| Formula | Space group | Case | Method | Remark | Result |
|---|---|---|---|---|---|
| B2 OsSi | - | - | vdW-DF3-opt2 | - | mean density of states in a window of roughly ±0.4 eV centred on E_F 0.166 states/eV per atom |
| CuTiGe | I4/mmm | - | r2SCAN+SOC | - | calculated E_gap 0.00 eV |
| hexagonal La3NiIn3Ge2 | P-62m | - | MACE-MPA-0 (machine-learned potential) | - | bulk elastic modulus 62 GPa |
| tetragonal MoWCoNi4Cu | I4mm | - | r2SCAN meta-GGA | - | magnetic moment per atom 0.50 μB per atom |
| MgSn3 | I4/mmm | neutral Sn vacancy (site 2 of 2), 32-atom cell, Mg-rich | r2SCAN+SOC | - | E_form 0.12 eV |
| tetragonal LaRh4Ge2 | P42/mnm | neutral La monovacancy, cell size N_atoms = 28 | r2SCAN meta-GGA | - | average outward displacement of the defect's nearest neighbors -0.048 Å; largest atomic shift in the host crystal 0.389 Å |
| rhombohedral NbV2C2 | R-3m | - | r2SCAN meta-GGA | without LO-TO splitting | ω_max(Γ) 625 cm-1 |
| orthorhombic Cu2InSn | Pmmn | (100) surface plane, thickness t = 8.1 Å | DFT-LDA | - | electron work function 4.70 eV |
| monoclinic GaNbO4 | C2/m | Pb atom occupying a Ga lattice site, site fraction 1/6 | r2SCAN meta-GGA | - | calculated width of the largest electronic gap close to E_F 1.975 eV; calculated gap between the highest occupied and lowest unoccupied levels 0.441 eV |
| orthorhombic FeIr3Zn2 | Cmmm | neutral Zn monovacancy (site 1 of 3), vs. pure elements, 36 atoms/cell | PET-OMat-S (machine-learned potential) | - | E_form 2.13 eV |
| hexagonal ordered Nb2CSi0.5Ge0.5 | P-6m2 | - | PET-OMAD-S (machine-learned potential) | - | stiffness matrix element C44 160.7 GPa; ν (Hill average) 0.272; polycrystalline longitudinal elastic wave velocity v_l 6.619 km/s; transverse elastic wave velocity in the polycrystal 3.702 km/s; elastic Debye temperature θ_D 510.4 K |
| PtSe4 | P21/c | sheet, 2 layers | r2SCAN+D3(BJ)+SOC | - | mean density of states in a window of roughly ±0.2 eV centred on E_F 0.287 states/eV per atom |